Simulation summary

We ran r2SCAN on neutral gold on the palladium site (Au(Pd)) (site 3 of 3) in Au3 Cu1 Pd2 (C2/m) (36 atoms/cell) and found that its density of electronic states g(E) within roughly 0.4 eV on either side of the Fermi level is 0.377 states/eV per atom. When Al1 Co1 Ga2 Ir2 Ti3 (Amm2) is calculated with r2SCAN, the density of electronic states g(E) within roughly 0.4 eV on either side of the Fermi level is 0.458 states/eV per atom, the spin polarization near EF is 10.60 % and the maximum spin magnetic moment on a single atom is 0.656 μB.